crystal & system & functional & remark & energy difference from the polar Pca2_1 film, E − E_film(Pca2_1) [meV per formula unit] \\
\hline
o-HfO2 (Pca2₁, polar) & lattice-matched to the polar phase's (011) plane under +2% biaxial strain, in its own preferred orientation by energy & HSE06 on r²SCAN+rVV10 geometries & not checked against measurements & -0.1 \\
strontium-doped tetragonal ZrO2 (space group P42/nmc) with Sr on 3.12% of its cation sites and compensating vacancies on 1.56% of its O sites & polar-phase (001) in-plane lattice, ε∥ = -1%, this phase in its lowest-energy epitaxial orientation, single quasirandom Zr31SrO63 supercell & r²SCAN+rVV10 & this method missed its lab check & 20.5 \\
polar orthorhombic (Pca21) HfO2 with Sr on 3.12% of the cation sites and compensating vacancies on 1.56% of the O sites & polar-phase (111) in-plane lattice, ε∥ = +2%, this phase in its lowest-energy epitaxial orientation, single quasirandom Hf31SrO63 supercell & DFT (LDA) & not checked against measurements & 0.0 \\
antipolar orthorhombic (Pbca) Hf0.5Zr0.5O2 with Sc on 6.25% of the cation sites and compensating vacancies on 1.56% of the O sites & clamped to the polar phase's (001) plane at -1% biaxial strain, in its own lowest orientation, one quasi-random Hf15Zr15Sc2O63 cell & DFT-r2SCAN & not checked against measurements & -15.8 \\
titanium-doped HfO2 in the polar Pca2_1 phase, Ti on 6.25% of cation sites & polar-phase (111) in-plane lattice, ε∥ = -1%, this phase in its lowest-energy epitaxial orientation, single quasirandom Hf30Ti2O64 supercell & r²SCAN+rVV10 & not checked against measurements & 0.0 \\
antipolar orthorhombic Pbca ZrO2 with a scandium cation fraction of 6.25% and a compensating oxygen-vacancy concentration of 1.56% of O sites & polar-phase (111) in-plane lattice, ε∥ = -2%, this phase in its lowest-energy epitaxial orientation, single quasirandom Zr30Sc2O63 supercell & r²SCAN+rVV10 & not checked against measurements & -15.2 \\
polar orthorhombic (Pca21) ZrO2 with Ce on 6.25% of the cation sites & clamped to the polar phase's (111) plane at -3% biaxial strain, in its own lowest orientation, one quasi-random Zr30Ce2O64 cell & HSE06 on r²SCAN+rVV10 geometries & not checked against measurements & -0.7 \\
ZrO2:(Y,Ta) in the polar Pca2₁ phase, on 6.25% and 6.25% of cation sites respectively & polar-phase (001) in-plane lattice, ε∥ = +2%, this phase in its lowest-energy epitaxial orientation, single quasirandom Zr28Y2Ta2O64 supercell & r²SCAN+rVV10 & not checked against measurements & -10.9 \\